Simulation summary

An O vacancy (charge +1; the missing O was bonded to 2 In and 1 Ga; nearest metals In at 1.7 Å, Ga at 1.9 Å, In at 2.3 Å, Ga at 3.7 Å and Ga at 3.7 Å) in amorphous InGaZnO4 was studied in DFT (r2SCAN) (remark: not checked against measurements; a learned potential made the glass; this form is never the stable one in HSE06), where its RMS field spread σB of the whole In, Ga and H EPR hyperfine pattern about its center of gravity equals 108.4 mT, its standard deviation σ of the entire In, Ga and H hyperfine pattern in ESR after removing the nucleus with the largest contribution equals 34.0 mT and its participation ratio (PR) of the spin density as a fraction of a roughly 170-atom cell equals 0.066.
SiCl₄ on the (321) surface of molybdenum was studied in RPBE//rev-vdW-DF2 (remark: the same calculation in rev-vdW-DF2 missed its lab check; some starts fell apart, so it may be short-lived), where its adsorption energy E_ads (negative = bound) equals 0.21 eV and its formation energy referenced to gas-phase HCl, SiH₄ and H₂ equals -2.54 eV.
gaseous SnOCl⁻ (anion of: chlorooxotin) was studied in ωB97M-V//ωB97X-D3(BJ), where its spin degeneracy of the electronic ground state equals 1.
the gas-phase ion-pair formation e⁻ + RhF2 → RhF⁺ + F⁻ + e⁻ was studied in B2GP-PLYP-D3(BJ)//ωB97X-D3(BJ) (remark: not checked against measurements), where its thermodynamic energy threshold E_thr at 0 K equals 10.18 eV.
Within DFT (r2SCAN), C on As's site at the As core of the perfect 60° dislocation in GaAs in F-43m (Burgers vector 1/2⟨110⟩, line along ⟨110⟩, glide plane (111), core structure: glide set, with a 5/7 ring and a single period, one defect per 16.0 Å of line) (remark: this method missed its lab check in Si; includes the potential of a charged line, which depends on the cell) is found to have an Eb to the dislocation (Eb > 0 attractive), EF − E_VBM = 0.16 eV of 1.03 eV and an Eb to the dislocation (Eb > 0 attractive), EF − E_VBM = 0.72 eV of 0.59 eV.
Within DFT (PBEsol), a free-standing (110) slab, 1.2 nm thick, of cobalt monoaluminide in Pm3̄m (6-atomic-layer slab, ordered F adsorption on the top side at a coverage of 8.9 × 10¹⁴ atoms/cm²) (remark: this method missed its lab check on elements' work functions) is found to have a mean work function φ (upper and lower surfaces) of 5.02 eV.
Within LC-ωPBE-D3(BJ)/SMD//B3LYP-D4, the aqueous oxidation of the Si-Ge bond of Si(GeH3)(OH)2-GeH3 (a cluster model of SiGe) by H2O2 with F⁻ (3 further explicit waters, etchant at 1 mol/L, its parts already together, multistep oxidation) (remark: this method missed its lab check; the vibrations don't confirm a saddle) is found to have a free energy of the second transition state (Si–Ge bond breaking) relative to the isolated reactants at 25 °C of 46.2 kJ mol⁻¹.
Within r2SCAN-D4/SMD//B3LYP-D4 with 12 explicit outer waters, the aqueous equilibrium [AuCl2(H2O)2]⁺ + Cl⁻ ⇌ [AuCl3(H2O)] + H2O (remark: the same calculation in ωB97M-V/SMD missed its lab check; the method's mean absolute error on like measurements is 1.9 log units) is found to have a decadic logarithm of the complexation constant at 25 °C of 2.6.
Within r2SCAN-D4//ωB97X-D3(BJ), the gas-phase protolysis Ru(CH3)Cp(CO)2 + CH3OH → Ru(CH3O)Cp(CO)2 + CH4 (remark: the same calculation in ωB97M-V missed its lab check on transition metals' reaction enthalpies) is found to have an enthalpy change of the reaction at 298 K of -8.0 kJ mol⁻¹.
wurtzite AlN alloyed with Mg and Ti at 16.7% and 16.7% of the cation sites, respectively ((0001) film, -3% epitaxial strain, one Al₃₂Mg₈Ti₈N₄₈ SQS supercell) was studied in r2SCAN+rVV10 (remark: this method missed its lab check), where its square of the thickness-mode electromechanical coupling factor kt equals 3.5 %.
A Si atom (bonded to 4 O, and to Co of the surface) of intact adsorbed Si(OEt)4 on Si-terminated bare CoSi₂(111) surface (outermost trilayer Si-Co-Si) (areal coverage of 0.91 per square nanometer) was studied in PBEsol ΔSCF on r2SCAN+rVV10 geometries (remark: its lab check passed, but had no case like this), where its Si 2p3/2 BE (vs. EF, one-point calibration to experiment) equals 102.21 eV and its Si 2p3/2 BE shift from the substrate signal equals 2.64 eV.
Within r2SCAN+rVV10, monoclinic (P21/c) ZrO2 with Ga on 12.5% of the cation sites and F on 6.25% of the anion sites (stress-free, one quasi-random Zr28Ga4O60F4 cell) (remark: not checked against measurements) is found to have a minimum pseudocubic lattice parameter of 5.121 Å, a second-longest pseudocubic lattice parameter of 5.139 Å and a longest pseudocubic lattice constant of 5.353 Å.
The reaction Ge2H6(g) → GeH3* + GeH3* (dissociative adsorption; GeH3 goes to the Ge adatom and GeH3 to the Ge rest atom) at an adatom and the nearest rest atom (bare Ge and bare Ge) on clean Ge(111)-2×2 with adatoms (1.66 nm² cell) was studied in r2SCAN+rVV10, where its Ge–Ge interatomic distance in the product geometry, shorter of the two new bonds equals 2.42 Å and its final-state Ge–Ge bond length for the longer of the two newly formed bonds equals 2.44 Å.
gaseous Ti(C5Me5)⁻ (triplet, anion of: (pentamethylcyclopentadienyl)titanium) was studied in ωB97X-D3(BJ) (remark: a ground state's spin is unsure), where its E_ZPE equals 6.024 eV.
Within PBE0-D3(BJ)//ωB97X-D3(BJ), the gas-phase dissociative electron attachment e⁻ + RuHCl2 → RuHCl + Cl⁻ (remark: not checked against measurements; a ground state's spin is unsure) is found to have a thermodynamic energy threshold E_thr at 0 K of 0.36 eV.
The C–O complex (C_{Si}–Oᵢ) in 4H-carborundum in P6₃mc (lowest-energy configuration for each charge state) was studied in DD-r2SCAN (remark: not checked against measurements), where its V_rel (q = 0) equals -0.7 Å³, its slope of the defect formation energy versus biaxial strain in the (001) plane (tensile positive) for charge state 0 equals 219 meV/%, its minimum ∂E_form/∂ε over orientations, uniaxial tension along [100] with lateral relaxation, charge state 0 equals 62 meV/% and its dE_f/dε for uniaxial stress ∥ [100] (ε > 0 in tension, q = 0, max. over orientations) equals 123 meV/%.